Calculated properties

compound, symmetry, theory, result
tetragonal AsGe, -, r2SCAN, field gradient Vzz (Ge) -3.46 ×10²¹ V/m²; field gradient's asymmetry (Ge) 0.00; quadrupole coupling size (Ge) 16.4 MHz; highest NQR line (Ge) 2.73 MHz; field gradient Vzz (As) -4.83 ×10²¹ V/m²; field gradient's asymmetry (As) 0.00
orthorhombic Sc₂Zn₃, "Cmcm, no. 63", r2SCAN, shear modulus 51.4 GPa; Young's modulus 128 GPa; Poisson ratio 0.24; density 5.30 g/cm³; hydrostatic bulk modulus 80.2 GPa; universal anisotropy index 0.42